We ran r²SCAN-L on Pt8TaZr (space group Cmmm, No. 65) (fixed ZrTaAu8 cell) and found that its density of states within about 0.2 eV of the Fermi energy is 1.488 states/eV per atom.
We ran HSE06 hybrid DFT on Ti2Nb2MoNi (space group P4mm) (+3% biaxial strain in the (110) plane, other dimensions held) and found that its computed energy band gap is 0.0 eV.
We ran DFT (PBEsol) on Cd2Pb2S3Te (space group R3m, No. 160) and found that its effective mass of electrons is 0.66 m_e.
When GaCuTe2 (space group Pm, No. 6) (under biaxial strain of +0.8% in the (001) plane) is calculated with r²SCAN+D3(BJ), the cell volume per atom is 26 Å³/atom.
We ran r2SCAN meta-GGA on MoNbSiC3 (space group P3m1, No. 156) (ordering with P3m1 symmetry, 14% of pairs unlike) and found that its cell volume per atom is 13 Å³/atom.
We ran HSE12s on In3Se4 (space group R-3m, No. 166) (-3.6% uniaxial deformation along [1-100], cell otherwise fixed) and found that its computed energy band gap is 0.0 eV. Experimentally, In3Se4 (phase not stated) has an optical gap of 0.55 eV (approximate, self-doped n-type).
When Mg6MnAs2 (space group P-62m) (+0.75% uniaxial strain along [0001]) is calculated with TM, the net magnetic moment μ is 0.4 μB/atom.
When Nb2FePb3O9 (space group P-3m1, No. 164) (fixed Ba3FeNb2O9 cell) is calculated with HSE06 hybrid DFT, the maximum atom-resolved spin moment is 3.631 μ_B.